a-InGaZnO$_{4}$ cooled at a rate of 3 × 10¹² K/s, Ga atom (bonded to 4 O at 1.81 to 1.85 Å), undefected host, quenched structure no. 4 by r²SCAN with semicore states (remark: such values missed their lab check; a learned potential made the glass) -> ⁷¹Ga quadrupole coupling constant (C_Q) 29.9 MHz